Computed values

Task: estimate the r²SCAN result for tetragonal HgIn2Se4 in I-4, tetragonal.
Answer: hole effective mass (harmonic mean over directions) 0.270 mₑ

Task: estimate the r²SCAN+SOC result for monoclinic LiLu2NbO6 in P21/c, monoclinic (+0.8% biaxial strain in the (010) plane) (remark: doubtful).
Answer: hole effective mass (harmonic mean over directions) 2.647 mₑ

Q: What does HSE06+D3 give for triclinic C4H16B5NO11 in P1, triclinic (remark: doubtful)?
A: The hole effective mass (harmonic mean over directions) is 7.441 mₑ.

Task: estimate the r²SCAN result for orthorhombic BaCaHgP2 in Cmc21, orthorhombic.
Answer: hole effective mass (harmonic mean over directions) 0.275 mₑ

Task: estimate the r²SCAN result for a freestanding sheet of Sb4SSeTe4 (-1% uniaxial strain along a shortest lattice vector).
Answer: hole effective mass (harmonic mean over directions) 0.290 mₑ, strain energy per atom 0.573 meV atom⁻¹ and uniaxial stress (tension positive) -0.598 N/m

Q: What does PBEsol give for hexagonal Hg2NBr?
A: The hole effective mass (harmonic mean over directions) is 0.741 mₑ.

Task: estimate the r²SCAN result for tetragonal CdAc2O4 in I4/mmm, tetragonal.
Answer: hole effective mass (harmonic mean over directions) 0.595 mₑ

Task: estimate the r²SCAN result for orthorhombic Cu2ZnI4 in Fmm2, orthorhombic.
Answer: hole effective mass (harmonic mean over directions) 0.693 mₑ

Task: estimate the PBEsol result for orthorhombic LaTaO4 (-1.5% uniaxial strain along [100]) (remark: doubtful).
Answer: hole effective mass (harmonic mean over directions) 2.321 mₑ

Q: What does r²SCAN give for tetragonal BaLuTe2Br in P4/mmm, tetragonal?
A: The hole effective mass (harmonic mean over directions) is 0.383 mₑ, the Voigt–Reuss–Hill shear modulus is 21.71 GPa, the E_Hill is 55.30 GPa, the second-order elastic constant C11 is 84.27 GPa and the second-order elastic constant C12 is 22.91 GPa.

Task: estimate the PBEsol result for In2AlGaSe4 in P1 (-0.8% biaxial strain in the (010) plane).
Answer: hole effective mass (harmonic mean over directions) 0.298 mₑ, strain energy per atom 0.624 meV atom⁻¹ and average of the two in-plane principal stresses (tension taken as positive) -0.451 GPa

Q: What does PBEsol give for BiNbO4 in Cmc21 (+1.5% biaxial strain in the (001) plane)?
A: The hole effective mass (harmonic mean over directions) is 1.364 mₑ, the strain energy per atom is 4.111 meV atom⁻¹ and the average of the two in-plane principal stresses (tension taken as positive) is 3.511 GPa.

Q: What does PBEsol give for rhombohedral Al7As4Sb3 in R3, rhombohedral (+2.4% uniaxial strain along [0001])?
A: The hole effective mass (harmonic mean over directions) is 0.202 mₑ, the strain energy per atom is 4.807 meV atom⁻¹ and the applied uniaxial stress (σ > 0 for tension) is 2.556 GPa.

Q: What does HSE06+D3 give for monoclinic C6H6N2O4S in Cc, monoclinic (+0.75% shear strain between [001] and [010]) (remark: doubtful)?
A: The hole effective mass (harmonic mean over directions) is 2.862 mₑ.

Task: estimate the PBEsol result for orthorhombic inverse perovskite Sr3SiO (+2.4% biaxial strain in the (001) plane, other dimensions held).
Answer: hole effective mass (harmonic mean over directions) 0.210 mₑ, strain energy per atom 9.458 meV atom⁻¹ and average of the two in-plane principal stresses (tension taken as positive) 2.461 GPa

Q: What does PBEsol give for corundum-type Mg4Ta2O9 (at 6 GPa) (remark: doubtful)?
A: The hole effective mass (harmonic mean over directions) is 1.262 mₑ.

Task: estimate the TASK result for rhombohedral Rb3SbSeTe3 in R3m, rhombohedral.
Answer: hole effective mass (harmonic mean over directions) 1.213 mₑ

Task: estimate the PBEsol+D3 result for monoclinic Au2N2C2SO in Pm, monoclinic (remark: doubtful).
Answer: hole effective mass (harmonic mean over directions) 0.949 mₑ

Q: What does TASK give for rhombohedral Ca3Nb2O8 in R-3m, rhombohedral?
A: The hole effective mass (harmonic mean over directions) is 1.981 mₑ.

Q: What does r²SCAN-L give for tetragonal NaClF in I4/mmm, tetragonal?
A: The hole effective mass (harmonic mean over directions) is 1.812 mₑ.

Q: What does r²SCAN give for monoclinic ZnCdHg4Se2Te4 in C2, monoclinic (remark: doubtful)?
A: The hole effective mass (harmonic mean over directions) is 1.236 mₑ.

Q: What does LDA give for rhombohedral Ag3AsO3 in R3c, rhombohedral (-0.75% biaxial strain in the (0001) plane)?
A: The hole effective mass (harmonic mean over directions) is 1.179 mₑ, the strain energy per atom is 0.539 meV atom⁻¹ and the average of the two in-plane principal stresses (tension taken as positive) is -0.893 GPa.

Task: estimate the AK13 result for rhombohedral Cd5Pb2S6Se in R3m, rhombohedral (remark: doubtful).
Answer: hole effective mass (harmonic mean over directions) 2.561 mₑ

Q: What does r²SCAN give for Mg2Cd5STe6 in Cm?
A: The hole effective mass (harmonic mean over directions) is 0.456 mₑ.

Q: What does r²SCAN+D3(BJ) give for monoclinic C6Cl2N2S4 in P21/c, monoclinic (+2.4% biaxial strain in the (001) plane) (remark: doubtful)?
A: The hole effective mass (harmonic mean over directions) is 3.452 mₑ.

Q: What does PBEsol+D3(BJ) give for tetragonal Cs2N3I in P4/mbm, tetragonal (on the lattice of Cs2N3Br)?
A: The hole effective mass (harmonic mean over directions) is 0.925 mₑ.

Task: estimate the PBEsol result for orthorhombic BaBiLiSSe2 in Cmcm, orthorhombic.
Answer: hole effective mass (harmonic mean over directions) 0.332 mₑ

Q: What does PBEsol give for pyrochlore Bi2Sn2O7 in Fd-3m, cubic (+2% biaxial strain in the (110) plane, other dimensions held) (remark: doubtful)?
A: The hole effective mass (harmonic mean over directions) is 3.370 mₑ.

Q: What does LDA give for trigonal InSeI in P3m1, trigonal?
A: The hole effective mass (harmonic mean over directions) is 0.523 mₑ.

Task: estimate the TASK result for Ga2STe2 in Imm2 (-1.5% biaxial strain in the (100) plane).
Answer: hole effective mass (harmonic mean over directions) 0.368 mₑ

Q: What does r²SCAN give for trigonal NaLi2AcBi2 in P-3m1, trigonal?
A: The hole effective mass (harmonic mean over directions) is 0.209 mₑ.

Task: estimate the PBEsol result for theta-Al2O3 in C2/m.
Answer: hole effective mass (harmonic mean over directions) 4.156 mₑ